Computed values

ZrNi6Zn (P-6m2, no. 187) by PBEsol → near-Fermi-level density of states (DOS, window half-width ≈ 0.2 eV) 1.155 states/eV per atom, spin polarization ratio near the Fermi energy -6.93 %, maximum spin magnetic moment on a single atom 0.035 μ_B
V4FeZn (P4/mmm) by PBEsol → near-Fermi-level density of states (DOS, window half-width ≈ 0.2 eV) 1.027 states/eV per atom, maximum spin magnetic moment on a single atom 0.459 μ_B, spin polarization ratio near the Fermi energy 12.48 %
Nb2Ti3N5 (P-6m2, no. 187) by r2SCAN → magnetization M 0.3 Bohr magnetons per atom
Mo2SnC (R3m, no. 160) by HSE06 (remark: doubtful: it includes the strain energy of another functional's geometry) → ΔEf 0.1 eV per atom
Ge4SeTe3 (Pm), at 2 GPa by PBEsol → theoretical Eg 0.1 eV
V2Cr2Al5 (Immm, no. 71) by LDA → near-Fermi-level density of states (DOS, window half-width ≈ 0.2 eV) 1.054 states/eV per atom, maximum spin magnetic moment on a single atom 0.000 μ_B
pyrite-type NiF2 by r2SCAN → maximum spin magnetic moment on a single atom 1.777 μ_B [experiment: NiF2 (tetragonal, P42/mnm): ordered moment = 2 μB (for Ni, 23 K)]
Sb2TeO6 (Ccce) by Hartree-Fock → theoretical smallest direct gap 9.333 eV
Nb7Co6 mu phase, under uniaxial strain of +1% in the [1-100] direction by PBEsol → theoretical Eg 0.0 eV
CaCoNiGe2 (I-4m2) by LDA → magnetization M 0.0 Bohr magnetons per atom
SrPdF6 (R-3) by LDA (remark: without LO-TO splitting) → highest-frequency Γ mode without LO–TO splitting 632 cm-1
PuSi2 (P6/mmm, no. 191) by PBEsol+SOC (remark: not the ground state) → magnetization M 1.5 Bohr magnetons per atom
Zn2InPN4 (I-4, no. 82) by PBEsol → C33 254.8 GPa, C44 116.1 GPa, ν_VRH 0.293, longitudinal wave speed cL in a polycrystal 6.918 km s⁻¹, transverse acoustic velocity vT in polycrystalline form 3.742 km s⁻¹, Debye temperature ΘD from the average sound velocity 551.0 K
Y3GaSe4S2 (P1, no. 1), (001) in-plane biaxial strain of +2.4% by PET-OMat-S (machine-learned potential) → V/N 26 Å³ per atom
BaBi2HfO6 (R3, no. 146), shear strain of +2.25% between the [0001] and [1-100] directions by PBEsol → total energy per atom referenced to zero strain 0.643 meV/atom, shear stress 0.612 GPa
InGa2AlP4 (I-4, no. 82) by r2SCAN → ΔEf -0.5 eV per atom